Compound & Space group & Case & Functional & net magnetization [μB/atom] \\
\hline
CrNiAs$_2$Se$_6$ & C2 & under 8 GPa pressure & DFT-PBE & 0.2 \\